Relaxed structures from a DFT study of W on Si's site at the C core of the Frank partial of vacancy type in SiC (P63mc)

They can include metastable forms and reference structures, such as a clean host or a free molecule. Learned potentials proposed many of the starting structures, and made any amorphous part.

The defect in the dipole's cell (C360Si359W, charge -2), relaxed in r2SCAN:
720
Lattice="15.9459 -19.0004 0.0069 16.0182 19.0004 0.1043 0 0 12.3107" pbc="T T T"
C 15.937 -9.07 0.031
Si 19.474 -8.427 0.048
C 14.197 -6.488 0.039
C 10.714 -3.738 0.045
Si 21.265 -10.875 0.053
C 21.253 -8.99 0.055
Si 24.799 -8.031 0.07
C 19.481 -6.542 0.059
Si 15.983 -5.926 0.054
Si 21.238 -5.856 0.066
C 16.029 -4.057 0.078
C 21.252 -3.997 0.076
Si 17.795 -3.431 0.08
Si 12.545 -3.334 0.077
Si 22.992 -3.303 0.071
C 17.864 -1.562 0.1
Si 16.128 -0.931 0.115
Si 21.349 -0.897 0.093
Si 10.955 -0.823 0.141
C 16.1 0.933 0.131
C 21.235 0.92 0.12
Si 19.522 1.544 0.115
C 8.95 2.841 0.119
C 14.279 3.411 0.127
C 19.484 3.42 0.104
Si 10.7 3.723 0.125
Si 21.254 3.965 0.097
Si 16.023 4.055 0.113
C 10.677 5.597 0.103
Si 7.118 5.754 0.073
C 21.275 5.839 0.089
C 16.004 5.93 0.099
Si 12.449 6.372 0.102
Si 17.77 6.566 0.093
C 7.127 7.66 0.069
C 12.465 8.254 0.089
Si 10.659 8.688 0.084
Si 15.991 9.078 0.084
C 10.664 10.568 0.071
C 12.665 -1.505 0.154
C 10.961 0.955 0.204
Si 14.367 1.549 0.155
W 8.788 0.73 0.404
C 7.99 -3.336 1.424
Si 4.477 -2.283 1.445
C 4.492 -0.317 1.412
Si 6.331 0.435 1.445
C 16.783 -16.748 1.507
C 18.617 -14.19 1.546
C 13.238 -14.034 1.528
Si 15.031 -13.486 1.536
C 9.732 -11.102 1.53
Si 13.287 -10.824 1.546
C 7.944 -8.396 1.51
Si 11.515 -8.155 1.542
C 6.163 -5.684 1.488
Si 7.968 -5.244 1.471
C 2.643 -2.89 1.469
Si 0.79 0.328 1.47
Si 2.657 2.888 1.509
Si 20.401 -13.498 1.574
C 15.045 -11.566 1.554
C 20.4 -11.573 1.586
Si 18.607 -10.987 1.572
C 18.598 -9.089 1.582
C 13.268 -8.93 1.556
C 23.925 -8.742 1.607
Si 16.83 -8.451 1.575
Si 22.119 -8.296 1.598
C 16.845 -6.564 1.59
C 22.119 -6.433 1.604
C 11.522 -6.273 1.553
Si 18.612 -5.93 1.599
Si 13.34 -5.832 1.578
Si 23.867 -5.699 1.607
C 18.645 -4.061 1.615
C 13.394 -3.981 1.611
C 23.844 -3.885 1.609
Si 15.18 -3.413 1.618
Si 20.398 -3.395 1.616
Si 9.806 -3.031 1.566
Si 25.488 -2.95 1.609
C 29.115 -2.931 1.604
C 20.483 -1.542 1.63
Si 24.218 -1.066 1.605
Si 18.729 -0.93 1.638
C 30.904 -0.303 1.593
C 25.291 0.467 1.582
Si 27.188 0.527 1.598
C 6.266 2.419 1.6
C 27.375 2.524 1.613
Si 29.186 3.025 1.616
Si 8.011 3.323 1.642
C 22.095 3.349 1.636
Si 23.882 3.781 1.616
Si 18.64 4.049 1.642
C 8.024 5.233 1.627
C 23.934 5.64 1.619
C 13.362 5.841 1.643
C 18.637 5.929 1.632
Si 25.754 5.993 1.627
Si 9.773 6.102 1.637
Si 15.12 6.536 1.636
Si 20.418 6.493 1.627
C 9.797 7.986 1.625
Si 7.982 8.383 1.61
C 15.12 8.424 1.625
C 20.416 8.383 1.619
Si 23.993 8.71 1.621
Si 13.327 8.945 1.624
Si 18.656 9.071 1.618
C 13.319 10.845 1.613
C 18.643 10.973 1.608
Si 11.51 11.309 1.609
Si 22.201 11.403 1.608
Si 16.86 11.635 1.609
C 11.496 13.223 1.603
C 16.847 13.559 1.599
Si 13.218 14.097 1.602
Si 18.645 14.179 1.592
Si 14.975 16.76 1.59
C 15.262 -1.549 1.652
C 9.854 -1.165 1.722
Si 13.534 -0.908 1.677
C 13.522 0.932 1.698
C 18.666 0.93 1.653
Si 11.767 1.51 1.722
Si 22.191 1.48 1.664
Si 16.942 1.563 1.662
C 11.654 3.326 1.675
C 16.884 3.441 1.651
Si 13.392 3.988 1.661
C 8.601 -0.203 2.21
C 7.19 -0.639 2.75
Si 7.136 -2.556 2.936
C 14.045 -16.69 3.048
Si 8.847 -7.861 3.048
C 8.832 -5.959 3.026
Si 5.301 -4.967 3.021
C 5.32 -3.033 2.993
C 1.714 -0.319 3.001
Si 3.549 0.322 2.971
Si 15.868 -16.096 3.051
C 15.915 -14.168 3.073
Si 17.71 -13.548 3.088
Si 12.382 -13.299 3.069
C 17.719 -11.629 3.107
C 12.387 -11.382 3.082
Si 15.942 -10.965 3.097
Si 21.262 -10.872 3.134
Si 10.636 -10.578 3.071
C 15.936 -9.07 3.109
C 21.252 -8.988 3.134
C 10.601 -8.683 3.075
Si 14.179 -8.365 3.099
Si 19.474 -8.425 3.126
Si 24.799 -8.03 3.148
C 14.197 -6.487 3.114
C 19.482 -6.541 3.137
C 24.801 -6.163 3.146
Si 15.984 -5.925 3.129
Si 21.238 -5.856 3.143
Si 10.658 -5.574 3.083
Si 26.52 -5.248 3.148
C 10.7 -3.698 3.115
Si 12.543 -3.332 3.148
Si 22.992 -3.302 3.148
C 26.492 -3.325 3.147
Si 28.16 -2.321 3.143
C 23.15 -1.417 3.148
C 28.081 -0.269 3.137
Si 29.96 0.354 3.137
Si 24.452 1.26 3.113
C 3.564 2.256 3.053
Si 5.354 2.982 3.107
C 5.362 4.924 3.126
C 10.663 10.569 3.149
C 21.302 10.838 3.149
Si 14.174 11.557 3.15
Si 19.535 11.577 3.147
C 14.15 13.497 3.142
C 19.521 13.496 3.134
Si 15.93 14.19 3.137
C 15.909 16.118 3.128
Si 17.73 16.755 3.114
C 16.03 -4.057 3.151
C 21.253 -3.996 3.153
Si 17.796 -3.431 3.155
C 17.863 -1.561 3.174
C 12.657 -1.504 3.211
Si 10.944 -0.855 3.247
Si 16.126 -0.93 3.185
Si 21.351 -0.897 3.169
C 16.097 0.934 3.201
C 21.236 0.92 3.197
Si 19.523 1.545 3.19
Si 14.363 1.552 3.222
C 8.965 2.873 3.201
C 24.709 3.1 3.15
Si 26.541 3.317 3.155
C 14.279 3.412 3.2
C 19.484 3.42 3.18
Si 10.72 3.75 3.208
Si 21.254 3.965 3.174
Si 16.024 4.056 3.188
C 26.607 5.249 3.165
C 10.681 5.609 3.183
Si 7.11 5.763 3.158
C 21.275 5.839 3.167
C 16.004 5.931 3.176
Si 23.076 6.313 3.16
Si 12.453 6.378 3.18
Si 17.77 6.566 3.17
C 7.125 7.666 3.15
C 23.075 8.195 3.159
C 12.466 8.256 3.167
C 17.766 8.462 3.16
Si 10.659 8.689 3.162
Si 21.321 8.943 3.157
Si 15.991 9.078 3.161
C 15.975 10.982 3.15
C 11.004 0.925 3.308
Si 9.197 1.039 3.487
Si 6.315 0.202 4.358
C 7.99 -3.335 4.497
Si 4.444 -2.317 4.524
C 4.472 -0.364 4.471
C 16.776 -16.748 4.589
C 18.612 -14.188 4.628
C 13.237 -14.035 4.606
Si 15.03 -13.486 4.615
C 15.044 -11.566 4.632
C 9.731 -11.103 4.607
Si 13.286 -10.823 4.624
C 13.267 -8.929 4.632
C 7.944 -8.395 4.587
Si 11.514 -8.151 4.616
C 11.52 -6.266 4.622
C 6.162 -5.685 4.565
Si 7.968 -5.24 4.551
C 2.623 -2.907 4.551
Si 0.781 0.326 4.551
C 6.328 2.302 4.596
Si 2.646 2.888 4.591
Si 20.393 -13.485 4.66
C 20.396 -11.565 4.672
Si 18.604 -10.983 4.653
C 18.597 -9.087 4.66
C 23.925 -8.74 4.686
Si 16.83 -8.45 4.652
Si 22.119 -8.295 4.676
C 16.845 -6.564 4.666
C 22.118 -6.432 4.682
Si 18.612 -5.929 4.676
Si 13.341 -5.832 4.651
Si 23.867 -5.698 4.685
C 18.647 -4.061 4.69
C 13.396 -3.982 4.68
C 23.843 -3.885 4.687
Si 15.183 -3.415 4.692
Si 20.399 -3.395 4.693
Si 9.81 -3.016 4.663
Si 25.488 -2.949 4.687
C 29.114 -2.932 4.682
C 15.265 -1.551 4.721
C 20.485 -1.542 4.706
Si 24.217 -1.065 4.683
Si 13.538 -0.913 4.745
Si 18.731 -0.93 4.711
C 30.9 -0.305 4.673
C 25.29 0.467 4.66
Si 27.187 0.527 4.676
C 18.667 0.93 4.727
Si 22.189 1.48 4.743
Si 16.943 1.563 4.734
C 27.374 2.523 4.691
Si 29.185 3.025 4.695
Si 8.019 3.316 4.721
C 22.094 3.349 4.713
C 16.885 3.441 4.727
Si 23.882 3.78 4.693
Si 13.402 3.991 4.739
Si 18.64 4.049 4.719
C 8.023 5.226 4.704
C 23.934 5.639 4.697
C 13.366 5.843 4.72
C 18.637 5.929 4.71
Si 25.753 5.993 4.704
Si 9.773 6.103 4.717
Si 15.123 6.537 4.714
Si 20.418 6.493 4.705
C 9.796 7.987 4.704
Si 7.982 8.384 4.689
C 15.121 8.424 4.703
C 20.416 8.383 4.697
Si 23.992 8.71 4.698
Si 13.328 8.946 4.703
Si 18.656 9.069 4.698
C 13.319 10.845 4.691
C 18.641 10.971 4.689
Si 11.51 11.309 4.687
Si 22.201 11.403 4.686
Si 16.858 11.631 4.688
C 11.496 13.222 4.681
C 16.84 13.553 4.679
Si 13.217 14.096 4.68
Si 18.635 14.168 4.671
Si 14.973 16.758 4.669
C 9.935 -1.18 4.831
C 13.548 0.928 4.773
Si 11.813 1.507 4.823
C 11.667 3.322 4.751
C 8.758 -0.077 5.125
C 7.281 -0.558 5.721
Si 7.181 -2.517 5.994
Si 3.555 0.307 6.041
C 14.044 -16.69 6.128
Si 15.867 -16.097 6.131
Si 12.381 -13.3 6.146
Si 10.636 -10.578 6.147
C 10.602 -8.684 6.149
Si 8.848 -7.862 6.125
C 8.836 -5.961 6.101
Si 5.314 -4.955 6.099
C 5.346 -3.008 6.067
C 1.718 -0.324 6.077
C 3.58 2.242 6.116
Si 5.394 2.92 6.14
C 15.913 -14.169 6.153
Si 17.707 -13.549 6.166
C 17.716 -11.63 6.185
C 12.387 -11.382 6.159
Si 15.942 -10.966 6.176
Si 21.263 -10.872 6.213
C 15.937 -9.07 6.186
C 21.253 -8.988 6.213
Si 14.18 -8.367 6.175
Si 19.474 -8.426 6.204
Si 24.799 -8.03 6.226
C 14.2 -6.489 6.187
C 19.481 -6.541 6.215
C 24.802 -6.163 6.224
Si 15.985 -5.927 6.205
Si 21.238 -5.855 6.221
Si 10.664 -5.581 6.16
Si 26.52 -5.248 6.227
C 16.034 -4.058 6.225
C 21.252 -3.996 6.231
C 10.713 -3.716 6.19
Si 17.799 -3.432 6.231
Si 12.554 -3.34 6.223
Si 22.992 -3.302 6.226
C 26.492 -3.325 6.226
Si 28.16 -2.321 6.221
C 17.871 -1.563 6.248
C 23.149 -1.417 6.226
Si 21.349 -0.898 6.247
C 28.081 -0.27 6.216
Si 29.961 0.354 6.217
Si 24.451 1.26 6.192
C 24.709 3.099 6.228
Si 26.54 3.317 6.233
C 5.376 4.884 6.181
C 26.607 5.249 6.243
Si 7.113 5.754 6.232
C 21.274 5.839 6.244
Si 23.075 6.313 6.237
Si 17.771 6.566 6.248
C 7.125 7.661 6.227
C 23.075 8.195 6.236
C 12.467 8.257 6.245
C 17.767 8.461 6.239
Si 10.659 8.689 6.24
Si 21.321 8.943 6.235
Si 15.992 9.078 6.24
C 10.664 10.569 6.227
C 21.303 10.839 6.227
C 15.974 10.982 6.23
Si 14.174 11.557 6.228
Si 19.539 11.58 6.225
C 14.149 13.496 6.221
C 19.529 13.503 6.212
Si 15.929 14.189 6.217
C 15.906 16.117 6.208
Si 17.726 16.75 6.195
C 12.694 -1.514 6.29
Si 10.986 -0.87 6.33
Si 16.137 -0.932 6.257
C 16.111 0.932 6.276
C 21.234 0.92 6.275
Si 19.52 1.544 6.268
Si 14.384 1.552 6.299
C 8.983 2.862 6.273
C 14.285 3.412 6.278
C 19.483 3.419 6.258
Si 10.729 3.748 6.285
Si 21.253 3.965 6.252
Si 16.028 4.056 6.266
C 10.685 5.607 6.259
C 16.006 5.931 6.254
Si 12.455 6.378 6.257
C 11.047 0.919 6.391
Si 9.231 1.021 6.531
Si 6.356 0.241 7.391
C 4.499 -0.353 7.539
C 6.17 -5.68 7.642
Si 7.977 -5.237 7.623
C 8.01 -3.327 7.564
C 2.635 -2.901 7.627
Si 4.464 -2.305 7.599
Si 0.793 0.325 7.63
C 16.785 -16.75 7.664
C 18.617 -14.195 7.702
C 13.237 -14.035 7.684
Si 15.029 -13.487 7.693
Si 20.403 -13.511 7.727
C 15.044 -11.567 7.71
C 20.401 -11.581 7.743
C 9.732 -11.103 7.684
Si 18.607 -10.989 7.729
Si 13.287 -10.824 7.701
C 18.599 -9.091 7.738
C 13.271 -8.932 7.71
Si 16.83 -8.452 7.73
C 7.945 -8.398 7.663
Si 11.518 -8.16 7.691
C 16.844 -6.564 7.745
C 11.53 -6.282 7.693
Si 13.346 -5.839 7.726
Si 9.833 -3.026 7.732
C 25.29 0.467 7.739
C 6.346 2.293 7.663
Si 2.661 2.881 7.662
Si 18.642 14.173 7.749
Si 14.974 16.759 7.748
C 23.925 -8.742 7.763
Si 22.12 -8.295 7.754
C 22.119 -6.432 7.76
Si 18.611 -5.929 7.754
Si 23.867 -5.698 7.763
C 18.644 -4.061 7.77
C 13.41 -3.992 7.752
C 23.843 -3.885 7.765
Si 15.192 -3.418 7.767
Si 20.398 -3.396 7.772
Si 25.488 -2.949 7.765
C 29.115 -2.931 7.761
C 15.294 -1.556 7.795
C 20.483 -1.543 7.785
Si 24.216 -1.066 7.761
Si 13.578 -0.917 7.814
Si 18.728 -0.931 7.792
C 30.906 -0.304 7.752
Si 27.187 0.527 7.754
C 13.577 0.925 7.847
C 18.667 0.929 7.808
Si 22.188 1.48 7.82
Si 16.943 1.56 7.816
C 27.374 2.523 7.769
Si 29.184 3.025 7.773
Si 8.036 3.305 7.79
C 11.677 3.322 7.829
C 22.093 3.349 7.791
C 16.884 3.439 7.807
Si 23.881 3.78 7.771
Si 13.408 3.992 7.818
Si 18.64 4.048 7.798
C 8.028 5.217 7.779
C 23.934 5.64 7.775
C 13.368 5.843 7.798
C 18.637 5.929 7.788
Si 25.753 5.993 7.782
Si 9.775 6.101 7.793
Si 15.125 6.537 7.792
Si 20.418 6.493 7.783
C 9.796 7.985 7.78
Si 7.982 8.382 7.766
C 15.121 8.425 7.781
C 20.416 8.383 7.775
Si 23.992 8.709 7.775
Si 13.329 8.946 7.781
Si 18.657 9.071 7.776
C 13.319 10.845 7.769
C 18.643 10.974 7.767
Si 11.51 11.309 7.765
Si 22.204 11.405 7.764
Si 16.86 11.633 7.766
C 11.496 13.223 7.759
C 16.845 13.556 7.756
Si 13.218 14.097 7.759
C 9.971 -1.192 7.895
Si 11.848 1.509 7.895
C 8.791 -0.078 8.141
C 7.313 -0.552 8.735
C 5.364 -2.999 9.143
Si 7.205 -2.512 9.06
Si 3.588 0.31 9.12
C 14.047 -16.689 9.204
Si 15.871 -16.097 9.207
C 15.916 -14.169 9.228
Si 17.711 -13.551 9.241
Si 12.381 -13.299 9.224
C 12.388 -11.383 9.237
Si 10.637 -10.579 9.226
C 10.605 -8.685 9.227
Si 8.85 -7.867 9.2
C 8.843 -5.97 9.173
Si 10.675 -5.603 9.227
Si 5.322 -4.949 9.176
C 10.741 -3.753 9.245
C 1.739 -0.321 9.157
C 3.592 2.241 9.193
Si 5.404 2.911 9.216
C 17.718 -11.632 9.261
Si 15.943 -10.966 9.253
Si 21.265 -10.877 9.286
C 15.937 -9.071 9.264
C 21.253 -8.991 9.288
Si 14.18 -8.367 9.255
Si 19.474 -8.427 9.281
Si 24.8 -8.031 9.303
C 14.197 -6.488 9.27
C 19.481 -6.542 9.293
C 24.802 -6.164 9.302
Si 15.983 -5.926 9.286
Si 21.238 -5.856 9.299
Si 26.52 -5.248 9.304
C 16.03 -4.057 9.309
C 21.251 -3.996 9.309
Si 12.573 -3.353 9.294
Si 17.796 -3.432 9.312
Si 22.991 -3.302 9.304
C 26.492 -3.324 9.303
Si 28.161 -2.32 9.299
C 17.867 -1.563 9.333
C 12.749 -1.531 9.349
C 23.148 -1.417 9.304
Si 16.132 -0.933 9.345
Si 21.348 -0.898 9.326
C 28.082 -0.269 9.293
Si 29.963 0.355 9.294
Si 24.451 1.261 9.269
Si 19.52 1.543 9.348
C 24.709 3.1 9.306
Si 26.54 3.317 9.311
C 19.483 3.419 9.337
Si 21.253 3.965 9.33
Si 16.026 4.055 9.347
C 5.383 4.875 9.258
C 26.607 5.25 9.321
C 10.684 5.605 9.335
Si 7.116 5.751 9.306
C 21.275 5.839 9.322
C 16.005 5.931 9.333
Si 23.076 6.313 9.315
Si 12.455 6.377 9.335
Si 17.771 6.566 9.326
C 7.127 7.658 9.302
C 23.076 8.195 9.314
C 12.467 8.256 9.322
C 17.767 8.462 9.317
Si 10.659 8.688 9.317
Si 21.322 8.945 9.313
Si 15.992 9.078 9.318
C 10.664 10.568 9.305
C 21.306 10.841 9.304
C 15.975 10.983 9.308
Si 14.175 11.557 9.306
Si 19.542 11.584 9.302
C 14.151 13.498 9.298
C 19.536 13.508 9.289
Si 15.933 14.192 9.294
C 15.913 16.12 9.286
Si 17.738 16.754 9.273
Si 11.066 -0.89 9.363
C 11.09 0.902 9.445
C 16.108 0.93 9.362
C 21.234 0.92 9.353
Si 14.379 1.548 9.388
C 8.991 2.847 9.351
C 14.283 3.41 9.36
Si 10.734 3.746 9.361
Si 9.293 1.004 9.551
Si 6.392 0.252 10.493
C 8.042 -3.353 10.628
C 4.537 -0.351 10.639
C 16.788 -16.748 10.739
C 7.946 -8.396 10.741
C 6.174 -5.678 10.719
Si 7.985 -5.248 10.694
C 2.646 -2.895 10.705
Si 4.48 -2.3 10.679
Si 0.797 0.327 10.705
Si 2.663 2.884 10.738
C 18.619 -14.193 10.777
C 13.238 -14.034 10.761
Si 15.031 -13.487 10.769
Si 20.404 -13.507 10.801
C 15.045 -11.567 10.787
C 20.401 -11.58 10.817
C 9.732 -11.102 10.763
Si 18.607 -10.989 10.805
Si 13.287 -10.824 10.779
C 18.599 -9.091 10.815
C 13.269 -8.931 10.789
C 23.926 -8.743 10.84
Si 16.83 -8.452 10.808
Si 22.12 -8.297 10.831
Si 11.517 -8.158 10.773
C 16.844 -6.564 10.823
C 22.119 -6.433 10.837
C 11.524 -6.277 10.781
Si 18.611 -5.93 10.833
Si 13.341 -5.835 10.812
Si 23.867 -5.699 10.84
C 18.644 -4.061 10.849
C 13.399 -3.984 10.846
C 23.843 -3.885 10.842
Si 9.878 -3.09 10.78
Si 25.488 -2.949 10.842
C 29.116 -2.93 10.837
Si 24.217 -1.065 10.838
C 30.908 -0.303 10.827
C 25.29 0.467 10.816
Si 27.187 0.527 10.831
C 6.354 2.295 10.761
C 27.375 2.524 10.846
Si 29.186 3.025 10.85
Si 23.882 3.781 10.849
Si 7.983 8.381 10.842
C 13.319 10.845 10.847
C 18.645 10.976 10.844
Si 11.51 11.309 10.843
Si 22.205 11.407 10.841
Si 16.861 11.635 10.844
C 11.497 13.223 10.836
C 16.849 13.559 10.834
Si 13.218 14.097 10.836
Si 18.648 14.178 10.826
Si 14.977 16.76 10.825
Si 15.184 -3.416 10.853
Si 20.398 -3.396 10.85
C 15.272 -1.553 10.889
C 20.483 -1.543 10.864
C 10.11 -1.292 10.889
Si 13.547 -0.915 10.913
Si 18.728 -0.931 10.872
C 13.551 0.925 10.937
C 18.666 0.929 10.888
Si 22.189 1.48 10.898
Si 16.942 1.561 10.899
Si 8.039 3.307 10.867
C 11.665 3.322 10.907
C 22.094 3.349 10.869
C 16.884 3.439 10.886
Si 13.399 3.989 10.897
Si 18.64 4.048 10.876
C 8.028 5.22 10.852
C 23.934 5.64 10.853
C 13.365 5.841 10.876
C 18.637 5.929 10.866
Si 25.754 5.993 10.86
Si 9.775 6.099 10.871
Si 15.122 6.536 10.87
Si 20.418 6.493 10.86
C 9.797 7.983 10.857
C 15.121 8.424 10.858
C 20.416 8.384 10.852
Si 23.993 8.709 10.853
Si 13.328 8.945 10.859
Si 18.657 9.072 10.853
C 8.932 -0.34 10.99
Si 11.807 1.506 10.989
C 7.597 -0.67 11.588
Si 7.243 -2.539 12.123
C 5.384 -2.978 12.218
C 1.734 -0.317 12.23
Si 3.582 0.321 12.204
C 14.047 -16.689 12.28
Si 15.871 -16.096 12.283
C 15.917 -14.168 12.305
Si 17.712 -13.55 12.318
Si 12.382 -13.299 12.302
C 17.719 -11.631 12.338
C 12.388 -11.382 12.315
Si 15.943 -10.966 12.33
Si 10.637 -10.578 12.304
C 10.603 -8.683 12.308
Si 14.179 -8.366 12.333
Si 8.847 -7.865 12.281
C 8.835 -5.965 12.259
Si 10.665 -5.596 12.323
Si 5.328 -4.943 12.254
Si 24.452 1.26 12.347
C 3.585 2.252 12.271
Si 5.388 2.941 12.314
C 5.379 4.894 12.335
Si 17.738 16.759 12.348
C 24.802 -6.164 12.379
Si 26.52 -5.248 12.381
C 26.493 -3.324 12.38
Si 28.161 -2.32 12.376
C 23.149 -1.418 12.382
C 28.083 -0.269 12.37
Si 29.963 0.355 12.369
C 24.709 3.1 12.383
Si 26.541 3.317 12.388
C 26.607 5.25 12.398
Si 23.076 6.314 12.393
C 23.076 8.196 12.392
C 17.766 8.462 12.393
Si 21.322 8.944 12.39
C 21.305 10.84 12.38
C 15.975 10.983 12.384
Si 14.175 11.558 12.383
Si 19.544 11.586 12.38
C 14.151 13.498 12.375
C 19.54 13.514 12.367
Si 15.933 14.193 12.371
C 15.914 16.121 12.361
